DFT results

Task: estimate the r2SCAN result for Cu3PdSr2 (P6/mmm).
Answer: net magnetization 0.0 Bohr magnetons per atom

Task: estimate the r2SCAN result for magnesium scandium selenide (MgSc2Se4) (Imma).
Answer: net magnetization 0.0 Bohr magnetons per atom

Q: What does r2SCAN+rVV10 give for BiYO2Br2 (P4mm)?
A: The net magnetization is 0.0 Bohr magnetons per atom.

Q: What does r2SCAN give for GaLi2BO4 (C2221)?
A: The net magnetization is 0.0 Bohr magnetons per atom.

Task: estimate the PBE result for Na6O7C2 (P-3).
Answer: net magnetization 0.0 Bohr magnetons per atom

Q: What does r2SCAN give for calcium selenite (CaSeO3) (P21/c)?
A: The net magnetization is 0.0 Bohr magnetons per atom.

Q: What does PBEsol give for CuTi5P3 (Amm2)?
A: The net magnetization is 0.0 Bohr magnetons per atom.

Q: What does r2SCAN+U give for ScMnNa2O3F (R3m)?
A: The net magnetization is 0.0 Bohr magnetons per atom.

Q: What does r2SCAN give for Lu3LaS6 (P21/m)?
A: The net magnetization is 0.0 Bohr magnetons per atom.

Q: What does r2SCAN+U+rVV10 give for Ba2MnO5B (Ima2) (remark: the magnetic order is undecided)?
A: The net magnetization is 0.4 Bohr magnetons per atom.

Q: What does r2SCAN give for SnZnNiLa6 (Immm)?
A: The net magnetization is 0.0 Bohr magnetons per atom.

Q: What does r2SCAN give for MoCsSe2 (Cmmm)?
A: The net magnetization is 0.0 Bohr magnetons per atom.

Task: estimate the PBE result for Ta2LiCN2 (P-3m1).
Answer: net magnetization 0.0 Bohr magnetons per atom

Q: What does LDA give for full-Heusler CrRu2Si?
A: The net magnetization is 0.0 Bohr magnetons per atom.

Q: What does r2SCAN+rVV10 give for CsPd2P2 (I4/mmm)?
A: The net magnetization is 0.0 Bohr magnetons per atom.

Q: What does r2SCAN give for thallium monoselenide (TlSe) (R-3m)?
A: The net magnetization is 0.0 Bohr magnetons per atom.

Q: What does r2SCAN+D4 give for Ti2Zn (R3m)?
A: The net magnetization is 0.0 Bohr magnetons per atom.

Task: estimate the r2SCAN+rVV10 result for platinum(II) iodide (PtI2) (P42/m).
Answer: net magnetization 0.0 Bohr magnetons per atom

Q: What does r2SCAN+U give for ScMoO3 (R32)?
A: The net magnetization is 0.0 Bohr magnetons per atom.

Task: estimate the r2SCAN result for GaCsSi3As4 (Cm).
Answer: net magnetization 0.0 Bohr magnetons per atom

Task: estimate the r2SCAN+U+rVV10 result for MoGaI2Br4 (Pmma).
Answer: net magnetization 0.0 Bohr magnetons per atom

Q: What does r2SCAN give for AuFe2Mn (Fm-3m)?
A: The net magnetization is 0.0 Bohr magnetons per atom.

Q: What does PBE0 give for ThBeF6 (I-4)?
A: The net magnetization is 0.0 Bohr magnetons per atom.

Q: What does r2SCAN give for NiSc2P2 (P63/mmc)?
A: The net magnetization is 0.0 Bohr magnetons per atom.

Q: What does r2SCAN give for MnHg3Se4 (Pmn21)?
A: The net magnetization is 0.0 Bohr magnetons per atom.

Q: What does r2SCANh give for lutetium niobate (LuNbO4) (P2/c)?
A: The net magnetization is 0.0 Bohr magnetons per atom.

Q: What does r2SCAN give for NiMn3H6 (R-3m)?
A: The net magnetization is 1.1 Bohr magnetons per atom.

Task: estimate the PBE result for CoLi3H6 (P21/c).
Answer: net magnetization 0.0 Bohr magnetons per atom

Task: estimate the r2SCAN result for NiY (I41/amd).
Answer: net magnetization 0.0 Bohr magnetons per atom

Q: What does PBE give for BaB2Se4 (Cc)?
A: The net magnetization is 0.0 Bohr magnetons per atom.

Task: estimate the r2SCAN+rVV10 result for RbF·H2O (Pnma).
Answer: net magnetization 0.0 Bohr magnetons per atom

Q: What does PBE give for Tl2SbBr5 (P21)?
A: The net magnetization is 0.0 Bohr magnetons per atom.